DFT results

MgSc (space group P4/mmm, #123) was studied in LDA, where its density of states within about 0.4 eV of the Fermi level equals 1.111 states/eV per atom. In experiments on O5Ta2 (phase not stated), the electron affinity is 3.3 eV. The (010) facet of O₅Ta₂ (space group Cmmm, #65) (19.5-Å-thick slab) was studied in PW91, where its electron affinity equals 4.5 eV. Within PBE+D3(BJ), the (11-20) facet of LuRbSe₂ (space group R-3m, #166) (4.2-Å-thick slab) is found to have a surface energy of 0.5 J/m2. In the lab, GeO2 (phase not stated) shows a formation enthalpy of -580 kJ/mol, or -2.004 eV/atom (298 K). Within GGA-PBEsol, α-PbO2-type GeO₂ (space group Pbcn, #60) (remark: doubtful: it includes the strain energy of another functional's geometry) is found to have an energy of formation of -1.7 eV/atom. A freestanding sheet of matlockite-type FISr (number of layers: 1) was studied in PBE+D3(BJ), where its mean distance to the nearest neighbour equals 2.810 Å, its height between the outermost atoms equals 6.076 Å and its lattice constant a equals 4.207 Å. Within GGA-PBEsol, a neutral Si-on-W antisite in WMo2Si6 (space group C222) (36-atom cell) is found to have a mean outward shift of the defect site's first shell of neighbours of -0.011 Å and a largest shift of a host atom of 0.044 Å. Ge₆NbTa₂ (space group C222, #21) was studied in GGA-PBEsol, where its volume equals 16 Å³/atom. Within PBE+D3(BJ), Cl_O (next to 2 Cd and 4 Mg) in CdMg₂O₄Zn (space group P4/mmm, #123) (substituted fraction x = 1/16) is found to have a calculated widest gap near the Fermi level of 0.356 eV and a calculated gap between filled and empty levels of 0.000 eV.